Calculated properties

- Si(BO3)Cl (Cc, no. 9), orbitals: B Cl O Si: r2SCAN+rVV10 E_exf 13.5 meV/Å², B s-projected share of the highest occupied states of the isolated monolayer 0.0 %, relative B-p weight at the valence band edge of the isolated layer 0.0 %, Cl s-projected share of the highest occupied states of the isolated monolayer 0.0 %, relative Cl-p weight at the valence band edge of the isolated layer 61 %, O s-projected share of the highest occupied states of the isolated monolayer 0.0 %
- Mg2Ir5B2Sb (P4/mbm, no. 127): PBEsol, with faces that a learned potential relaxed and DFT didn't energy of formation of a 5 nm nanocrystal based on surface slabs optimised with an ML potential instead of DFT -0.169 eV per atom
- Gd2SnI2 (P-3m1, no. 164): r2SCAN+rVV10 magnetization M 0.00 Bohr magnetons per atom
- Cl–Si–O–Si(NH)–NH2 dimers: r2SCAN ΔSCF with a full core hole core-level shift (CLS) of O 1s -0.56 eV, ΔBE(Si 2p, left atom) 1.85 eV
- PbFCl-type lead fluoroiodide: r2SCAN, averaged at 300 K average hole effective mass 0.84 m0
- CaRu2Be3 (P6/mmm, no. 191): r2SCAN average volume per atom 13.5 A^3/atom
- RbYZnTe3 (R3m): r2SCAN+rVV10 ΔHf -1.25 eV per atom
- 20 nm Si with [P] = 1×10²⁰ cm⁻³ on a background of [B] = 1×10¹⁸ cm⁻³ (anneal: 1000 °C, 3 s): VASP (r2SCAN) with the Fermi model drive-in length 14.1 nm, R_sheet 481 Ω/sq, doping profile steepness at the junction 2.00 nm/decade, N_active at the surface 8.71 10¹⁹ cm⁻³